DFT results

According to r²SCAN, the Hf-Ta-Ru compound Hf3TaRu2 (P4/mmm) has a mean Bader charge on hafnium atoms of 1.32 e, a mean Bader charge on tantalum atoms of -0.75 e and a mean Bader charge on ruthenium atoms of -1.61 e.
At the r2SCAN+rVV10 level, RhCs2Br2F4 (I4/mmm) shows an E_f of -2.05 eV per atom.
According to r²SCAN, the Nb-Mo-Zn compound Nb6MoZn (I4/mmm) has a Drude plasma frequency of 4.81 eV, a vF,rms of 3.65 ×10⁵ m/s, a figure of merit ρ0λ of 8.71 ×10⁻¹⁶ Ω m², an ωp,min of 4.20 eV, a ħω_p (max) of 5.08 eV and an electrical resistivity times electron mean free path (ρ·λ) for transport along the best axis of 7.97 ×10⁻¹⁶ Ω m².
At the r²SCAN level, the Y-Rh-Ag compound Y5RhAg4 (P4/mmm) shows an electron occupation of the 4d subshell per yttrium atom of 2.1, a centroid of the occupied Y 4d PDOS (EF = 0) of -2.00 eV, an electron occupation of the 4d subshell per rhodium atom of 8.4, a centroid of the occupied Rh 4d PDOS (EF = 0) of -2.35 eV, an electron occupation of the 4d subshell per silver atom of 9.7 and a centroid of the occupied Ag 4d PDOS (EF = 0) of -5.28 eV.
At the r²SCAN level, the Ca-Pd-Zn compound CaPd2Zn2 (I4/mmm) shows an imaginary part of the interband dielectric function at 0.5 eV of 57, an imaginary part of the interband dielectric function at 0.75 eV of 51, an imaginary part of the interband dielectric function at 1 eV of 53, an imaginary part of the interband dielectric function at 1.25 eV of 27, an imaginary part of the interband dielectric function at 1.5 eV of 20 and an imaginary part of the interband dielectric function at 2 eV of 9.7.
At the r2SCAN+rVV10 level, CaPb3I8 (calcium lead iodide) (R-3m) shows a mean Bader charge on calcium atoms of 1.53 e, a mean Bader charge on lead atoms of 0.99 e and a mean Bader charge on iodine atoms of -0.56 e.
According to r²SCAN, AgRhSe2 (silver rhodium selenide) (C2/m) has an average Bader volume of Ag of 22.8 Å^3, an average Bader volume of Rh of 15.3 Å^3 and an average Bader volume of Se of 22.5 Å^3.
According to r²SCAN, the Y-Zr-Ru-Ir compound YZrRuIr (F-43m) has an unscreened intraband plasma energy of 3.60 eV, a position of the lowest plasmon resonance of 10.99 eV, a LSPR quality factor −ε′/ε″ (λ = 633 nm) of 0.16, a solar absorptance at zero transmittance of 42 %, a daylight transmission at 10 nm thickness of 32 % and an absorptive part ε2 of the interband dielectric function averaged from 800 to 2500 nm of 47.
At the r²SCAN level, the La-Mg-Zn compound La2Mg5Zn12 (R-3m) shows a mean Bader charge on lanthanum atoms of 1.37 e, a mean Bader charge on magnesium atoms of 1.43 e and a mean Bader charge on zinc atoms of -0.82 e.
At the r²SCAN level, RuZn13 (C2/m) shows a CIELAB lightness L* of 82, a CIELAB a* (+ red, − green) of 1, a b* value of -3 and a colour coordinate C* (CIELAB) of 3.
At the r2SCAN shifted to the HSE06 gap level, Li2B6O9F2 (Cc) shows a principal refractive index at 589 nm (20° from a) of 1.48, an index of refraction along b at a wavelength of 589 nm of 1.51 and a n(589 nm) at 22° from c of 1.54.
According to r²SCAN, NiPd4Pt3 (I4/mmm) has a magnetic moment on the nickel atom of 1.24 μB.
At the r2SCAN+rVV10 level, InAlS2 (indium aluminum sulfide) (C2/m) shows a mean Bader charge on indium atoms of 0.67 e, a mean Bader charge on aluminum atoms of 2.34 e and a mean Bader charge on sulfur atoms of -1.51 e.
At the r²SCAN level, the Mg-Ag-Ga compound MgAg6Ga4 (P-6m2) shows an imaginary part of the interband dielectric function at 3 eV of 11 and an imaginary part of the interband dielectric function at 5 eV of 3.7.
According to r²SCAN, the Tm-Ni-Ga compound TmNiGa4 (Cmcm) has a Tm 5d partial density of states at the Fermi level per eV per Tm atom of 0.40, a Ni 3d partial density of states at the Fermi level per eV per Ni atom of 0.29, a Ga 4s partial density of states at the Fermi level per eV per Ga atom of 0.047 and a Ga 4p partial density of states at the Fermi level per eV per Ga atom of 0.19.
At the r2SCAN+rVV10 level, Pr3AlN (praseodymium aluminum nitride) (Pm-3m) shows a mean Bader charge on praseodymium atoms of 1.26 e, a mean Bader charge on aluminum atoms of -1.87 e and a mean Bader charge on nitrogen atoms of -1.90 e.